Simulation summary

According to rev-vdW-DF2, the reaction Cu(P(CH3)3)(Cp)* → Cu(Cp)* + P(CH3)3* on Al-terminated θ-CuAl2(001) precovered with 21.9 Cu per nm² (A = 1.83 nm²) (remark: the layer has a lower arrangement that the search missed; the layer is metastable) has a transition-state Cu–P bond length for the bond being broken of 2.43 Å, a modulus of the imaginary harmonic frequency of the transition structure on a rigid slab of 26 1/cm, a total net Bader charge of the adsorbed species in the TS geometry of -0.02 e and a ΔE_ZPE‡ for the forward reaction of -0.01 eV.